DFT results

At the r²SCAN+rVV10 level, the reaction Y-O + H2O → Y-OH + H-O of one molecule with one Y-O bond in Y2O3 (amorphous) (at one 2.27 Å bond picked for a low product and as typical, with the attacked Y bonded to 7 O, and the leaving O to 4 Y at angles of 93°, 123° and 133° to the bond, in the product) (remark: a learned potential made the glass; other bonds change too; the attacked bond doesn't fully break) shows an Y(attacked)–O(leaving) distance of 2.29 angstrom, a distance of the molecule's oxygen atom from the attacked yttrium atom of 2.76 angstrom, an O(molecule)–H(transferred) distance of 4.17 angstrom and a distance d(O–H) between the leaving and transferred atoms of 1.01 angstrom.
According to r²SCAN+rVV10, the reaction Y-O + HF → Y-F + H-O of one molecule with one Y-O bond in amorphous Y2Si2O7 (at one 2.22 Å bond picked as typical, with the attacked Y bonded to 7 O, and the leaving O to 1 Si and 2 Y at angles of 100° and 131° to the bond, in the product) (remark: a learned potential made the glass; other bonds change too; the molecule falls apart with no barrier; the attacked bond doesn't fully break) has an Y(attacked)–O(leaving) distance of 2.50 angstrom, a distance of the molecule's fluorine atom from the attacked yttrium atom of 2.14 angstrom, a F(molecule)–H(transferred) distance of 3.34 angstrom and a distance d(O–H) between the leaving and transferred atoms of 1.00 angstrom.